compound	case	functional	remark	result
substrate-free ZrO$_2$ film 6 cation layers thick, cut parallel to the (001) plane of the antipolar Pbca crystal	top and bottom surfaces each with 2 HF added per 53 Å², Miller indices of the 10.1 × 5.3 × 5.1 Å cell	r2SCAN on r2SCAN+rVV10 geometries	not checked against measurements; sensitive to the arrangement of H	absolute difference in E$_{vac}$ between the top and bottom surfaces 0.00 eV
isolated slab with 3 metal-atom layers built from bulk ferroelectric Pca21 Hf$_{0.5}$Zr$_{0.5}$O$_2$ in the (010) orientation	polar axis: c, ordering: alternate Hf and Zr planes, adsorbates: none	HSE06 on r2SCAN+rVV10 geometries	not checked against measurements; it may have no barrier to the lower form; only metastable	absolute difference in E$_{vac}$ between the top and bottom surfaces 0.22 eV
Pbcn SnO$_2$ (001) slab model (α-PbO$_2$ prototype, 4 cation layers, no substrate)	pristine surface, indexed using lattice parameters 4.7, 5.7 and 5.2 Å	PBEsol on r2SCAN+rVV10 geometries	not checked against measurements; it may have no barrier to the lower form; only metastable	absolute difference in E$_{vac}$ between the top and bottom surfaces 0.00 eV
Pbcn TiO$_2$ (110) slab model (α-PbO$_2$ prototype, 4 cation layers, no substrate)	top and bottom surfaces each with 3 H$_2$O added per 35 Å², Miller indices of the 4.5 × 5.5 × 4.9 Å cell	r2SCAN+rVV10	not checked against measurements; some molecules are loosely bound and turn easily; sensitive to the arrangement of H	absolute difference in E$_{vac}$ between the top and bottom surfaces 0.40 eV; ΔIP vs. bare film (bulk VBM reference, mean of both surfaces) -0.46 eV